Simulation summary

r2SCAN+rVV10 gives ordered Sb2Te1.5Se1.5 (Cm) a heat of formation of -0.21 eV/atom.

r2SCAN+U gives Ruddlesden-Popper Cr2Sr3O7 (I4/mmm) a heat of formation of -2.73 eV/atom.